{"compound": "CoNiGeSi", "space_group": "No. 99", "system": "lattice fixed to that of PtNiGeSi", "method": "DFT (PBEsol)", "magnetic moment per atom [μB/atom]": 0.06}
{"compound": "Ti3VO8", "space_group": "No. 71", "system": "ε_[010] = +1%, uniaxial", "method": "DFT (PBE)", "magnetic moment per atom [μB/atom]": 0.08}
{"compound": "ZnMnSeTe", "space_group": "R-3m", "system": "spins alternating (0001) planes", "method": "DFT-LDA", "magnetic moment per atom [μB/atom]": 0.21}
{"compound": "AsFeNi2O6", "space_group": "No. 146", "method": "DFT-LDA", "magnetic moment per atom [μB/atom]": 0.51}
{"compound": "SrCuMnF6", "space_group": "P-31c", "method": "r2SCAN meta-GGA", "magnetic moment per atom [μB/atom]": 0.44}
{"compound": "CrCoCuPb", "space_group": "No. 216", "method": "DFT (PBE)", "remark": "doubtful", "magnetic moment per atom [μB/atom]": 0.71}
{"compound": "MnHg2Ga2", "space_group": "No. 69", "method": "DFT (PBEsol)", "remark": "not the ground state", "magnetic moment per atom [μB/atom]": 0.21}
{"compound": "Pb2RuNbO6", "space_group": "No. 123", "system": "lattice fixed to that of Ba2RuNbO6", "method": "PW91", "magnetic moment per atom [μB/atom]": 0.11}
{"compound": "Fe2Cu2InAl", "space_group": "No. 187", "system": "at p = 5 GPa", "method": "PW91", "magnetic moment per atom [μB/atom]": 0.72}
{"compound": "KCoO2", "space_group": "No. 67", "system": "(110) plane strained biaxially by -1%", "method": "DFT (PBEsol)", "magnetic moment per atom [μB/atom]": 0.00}
{"compound": "PrBi2O4I", "space_group": "P4/mmm", "system": "at 12 GPa", "method": "DFT (PBEsol)", "magnetic moment per atom [μB/atom]": 0.23}
{"compound": "BaMn3V4O12", "space_group": "No. 1", "method": "PBE+U", "magnetic moment per atom [μB/atom]": 0.95}
{"compound": "VSnS4", "space_group": "No. 10", "method": "PBE+D3(BJ)", "magnetic moment per atom [μB/atom]": 0.13}
{"compound": "FeAg", "space_group": "No. 123", "method": "WC", "magnetic moment per atom [μB/atom]": 1.40}
{"compound": "Fe5NiTe6", "space_group": "No. 164", "method": "DFT (PBE)", "magnetic moment per atom [μB/atom]": 0.81}
{"compound": "FeAg3", "space_group": "No. 221", "system": "lattice fixed to that of AlAg3", "method": "r2SCAN+rVV10", "magnetic moment per atom [μB/atom]": 0.78}
{"compound": "K2VCS", "space_group": "No. 187", "method": "DFT (PBE)", "magnetic moment per atom [μB/atom]": 0.32}
{"compound": "CoRhAl2", "space_group": "No. 123", "system": "lattice fixed to that of RuRhAl2", "method": "DFT (PBE)", "magnetic moment per atom [μB/atom]": 0.00}
{"compound": "CuF", "space_group": "I4/mmm", "method": "r2SCAN+D3(BJ)", "magnetic moment per atom [μB/atom]": 0.04}
{"compound": "PrCuAl3", "space_group": "No. 107", "system": "[110]–[001] shear strain: +2.25%", "method": "DFT (PBEsol)", "magnetic moment per atom [μB/atom]": 0.43}
{"compound": "MnSb2Se4", "space_group": "C2/m", "system": "spins alternating (001) planes", "method": "optB88-vdW", "magnetic moment per atom [μB/atom]": 0.00}
{"compound": "Tl3Mn2F7", "space_group": "No. 139", "method": "PBE+U", "magnetic moment per atom [μB/atom]": 0.00}
{"compound": "face-centered cubic nickel", "system": "(111) plane strained biaxially by +0.75%", "method": "DFT (PBEsol)", "magnetic moment per atom [μB/atom]": 0.61, "measured": "unstrained Ni (fcc, Fm-3m): saturation moment per atom 0.6 μB"}
{"compound": "L12 FeNi3", "system": "ε_[001] = +1%, uniaxial", "method": "DFT (PBEsol)", "magnetic moment per atom [μB/atom]": 1.19, "measured": "unstrained FeNi3 (Cu3Au type, Pm-3m): saturation moment per atom 1.2 μB (ordered, approximate)"}